AuCoSi<sub>2</sub> (100) surface in No. 31, 5.3 Å film
functional: DFT (PBE)
specific surface energy: 1.3 J/m²

ordered Zr<sub>0.25</sub>Ti<sub>0.75</sub>Si<sub>2</sub> in No. 38, neutral vacant Ti site (site 2 of 2), 36-atom cell
functional: AM05
electronic DOS in a window of about ±0.4 eV centered on the Fermi energy: 0.273 states/eV per atom

ordered Ta<sub>0.5</sub>Nb<sub>0.5</sub>B in No. 38
functional: DFT (PBE)
electronic DOS in a window of about ±0.4 eV centered on the Fermi energy: 0.217 states/eV per atom

zinc blende GaSb (110) surface, 8.6 Å film
functional: HSE06@PBE
E<sub>vac</sub> − E<sub>CBM</sub>: 3.7 eV
experimental value: electron affinity 4.06 eV (single crystal, (110) face, photoelectric threshold minus gap)

BiSbSnTe<sub>4</sub> in No. 160
functional: rev-vdW-DF2
remark: doubtful: the gap is so narrow that the bands may be inverted
m<sub>e</sub>*: 0.11 m0

La8O4Se3S5 in P1
functional: DFT (PBEsol)
remark: doubtful
m<sub>e</sub>*: 1.40 m0

ordered AlSb<sub>0.5</sub>As<sub>0.25</sub>P<sub>0.25</sub> in No. 111, Mg dopant on an Al site, 1 in 16
functional: WC
remark: doubtful: it includes the strain energy of another functional's geometry
substitution energy E<sub>sub</sub>: 0.3 eV

MoFe in Cmme, (010) surface, 4.2 Å film
functional: DFT (PBEsol)
vacuum work function: 4.6 eV